Calculated properties

According to ωB97X-D3(BJ), the entrance-channel complex of the gas-phase Sc(C2H5)2Br + Zn(C2H5)2 → Sc(C2H5)3 + Zn(C2H5)Br exchange reaction (S = 0) has a Sc-Br distance (bond that the reaction breaks) of 2.52 Å, a Sc-Br Mayer bond order (bond that the reaction breaks) of 0.87, a Zn-C distance (bond that the reaction breaks) of 2.26 Å, a Zn-C Mayer bond order (bond that the reaction breaks) of 0.39, a Sc-C distance (bond that the reaction forms) of 2.23 Å and a Sc-C Mayer bond order (bond that the reaction forms) of 0.68. At the binary-encounter-Bethe (BEB) theory on Hartree-Fock orbitals with an ωB97M-V threshold level, gaseous NHBr (name: bromohydridonitrogen) (remark: not checked against measurements) shows an electron-impact ionization rate coefficient (Maxwellian electrons, kT = 2 eV) of 1.6e-16 m³/s and an electron-impact ionization rate coefficient (Maxwellian electrons, kT = 3 eV) of 1.4e-15 m³/s.